Q: What does PBE+U give for a Pt atom occupying a Cu lattice site in Cu2InGaO4 (space group P-3m1) (1/8 substitution)?
A: The total spin magnetic moment of the cell is 0.995 μ_B and the maximum local spin moment is 0.357 μ_B.

Task: estimate the PBE+D3(BJ) result for a Sb atom occupying a S lattice site in B2S2Te (space group I41md) (1/12 substitution) (remark: doubtful).
Answer: total spin magnetic moment of the cell 0.333 μ_B and maximum local spin moment 0.045 μ_B

Q: What does GGA-PBEsol give for the neutral In vacancy (next to 3 As and 1 Sb) in In2Al3As4Sb (space group R3m) (30-atom simulation cell) (remark: doubtful)?
A: The total spin magnetic moment of the cell is 0.003 μ_B and the maximum local spin moment is 0.000 μ_B.

Q: What does GGA-PBE give for a P atom occupying a Si lattice site (site 3 of 4) in ordered Sn0.125Si0.875 (space group P-4m2) (1/28 substitution) (remark: doubtful)?
A: The total spin magnetic moment of the cell is 0.401 μ_B and the maximum local spin moment is 0.016 μ_B.